Calculated properties

Q: What does r2SCAN give for InPdDy [P-62m, no. 189]?
A: The temperature coefficient of resistivity at 300 K is 0.34 % per K, the resistivity ρ at T = 77 K is 11 μΩ cm, the lowest 8 nm nanowire resistivity among the three axes at 300 K is 36 μΩ cm, the 300 K current-weighted mean free path of conduction electrons is 4.0 nm, the Drude lifetime τ_D at T = 300 K is 6.2 fs and the electronic thermal conductivity from the Wiedemann–Franz law at 300 K is 13 W m⁻¹ K⁻¹.

Q: What does HSE06 give for LaScGe2O7 [C2]?
A: The electronic part of the relative permittivity (ε_el) is 3.37, the RI is 1.84, the birefringence is 0.062, the normal-incidence reflectance below the band gap is 0.087 and the high-frequency polarizability α_∞ is 15.9 Å³ per formula unit.

Task: estimate the r2SCAN result for RhMg2 [I4/mmm, no. 139].
Answer: average linear thermal expansion coefficient at 300 K 11.3 ×10⁻⁶ K⁻¹, mean coefficient of linear thermal expansion from 300 to 1000 K 12.3 ×10⁻⁶ K⁻¹, mean linear CTE at 300 K (full QHA) 11.8 ×10⁻⁶ K⁻¹, electronic thermal expansion coefficient α_el 0.1 ×10⁻⁶ K⁻¹, average Gruneisen parameter at 300 K 0.91 and thermal pressure coefficient γ_V at 300 K 2.0 MPa/K

Q: What does r2SCAN+U give for Ba3NiO4 [R-3] (remark: without LO-TO splitting)?
A: The ω_max(Γ) is 581 cm-1.